Calculated properties

Task: estimate the PBE result for the B-doped Mo Σ3(111) grain boundary.
Answer: ideal work of separation 4.50 J/m^2, embrittlement energy -0.971 eV per solute, E_seg of the least bound solute -2.45 eV and grain boundary excess volume per unit area 0.437 angstrom

Task: estimate the r2SCAN meta-GGA result for GaBaSiH [#156] (face: (0 0 1)).
Answer: mean surface energy of the equilibrium morphology 0.75 J/m^2, Wulff shape flatness 1 and energy of formation for a particle 5 nanometres in size -0.403 eV per atom

Task: estimate the HSE (33% exact exchange) defect energies in mass action result for ZnTe, doped with 10^18.8 cm⁻³ P and 10^17.5 cm⁻³ S, grown at 1000 °C with anion share 0.1 (remark: in holes, at the solubility limit).
Answer: log10 of the doping limit per cubic centimeter 19.58

Q: What does r2SCAN+U ΔSCF give for KBr [Pm-3m]?
A: The Eu²⁺ Stokes shift is 0.13 eV and the Eu²⁺ 5d electron binding energy relative to the conduction band edge is 1.28 eV.

Task: estimate the r2SCAN+rVV10 result for the CuBa₂O₂Br (001) surface [#59].
Answer: specific surface energy 0.22 J/m^2

Q: What does r2SCAN meta-GGA give for Ra2BaZrO5 [P4/mmm]?
A: The V/N is 18.9 Å^3/atom.

Task: estimate the DFT (PBE) result for the AlTh (010) surface [#63].
Answer: specific surface energy 0.94 J/m^2

Task: estimate the RPBE result for the GaRh₆LaGe₃ (202̄1) surface [#187].
Answer: RPBE-calculated nitrogen adsorption energy ΔE_N* -0.43 eV, RPBE-calculated oxygen adsorption energy ΔE_O* -0.29 eV and DFT-RPBE ΔΔE_ads(N − O) -0.13 eV

Q: What does r2SCAN meta-GGA give for BiCdSbO6 [P312]?
A: The ΔHf is -1.25 eV per atom.

Task: estimate the PBE result for TiN on 2.75 nm HfO2 and 0.4 nm SiO2, cap plane with 2 Sc, oxygen plane with 3 vacant, contact plane with 4 vacant, second plane with 1 O.
Answer: transistor threshold voltage VTH 0.474 V, log10 of the gate leakage J_leak -7.49 A/cm², channel charge Qch/q 3.54 10¹²/cm², WF_eff 4.68 eV and ideal work of separation 7.14 J/m^2

Task: estimate the DFT (PBE) result for Pt2Zn [I4/mmm].
Answer: ΔHf -0.38 eV per atom

Task: estimate the HSE06 hybrid DFT result for Ti–VO–Sc complex (threefold O site) in polar-phase HfO₂ for Δμ(O) = −4.5 eV.
Answer: photoionization energy of the first trapped electron 3.92 eV and binding energy Eb 1.20 eV